CdI2-type rhodium ditelluride (+2.4% biaxial strain in the (0001) plane) was studied in PBEsol, where its lowest ω_opt(Γ) (< 0 if imaginary) equals 108.9 cm⁻¹.